First-principles data

## RuGa₂ (Fddd), +1.5% (001) biaxial strain
r2SCAN results
longest Ga–neighbour distance in the first coordination sphere: 2.833 Å
out-of-plane strain ε⊥ for the (001) orientation: -0.926 %

## ordered Sc₀.₈Ga₀.₂N (Immm), at the lattice parameters of Sc₄InN₅
HSE06 results
theoretical lowest direct band-gap energy E_dir: 1.911 eV

## NiS₂ (Pnnm)
r2SCAN results
lowest zone-centre optic mode frequency (negative when imaginary): 115.4 cm⁻¹

## AgCu₂AsTe₄ (I4̄2m)
PET-OMat-S (machine-learned potential) results
volume: 29 Å³/atom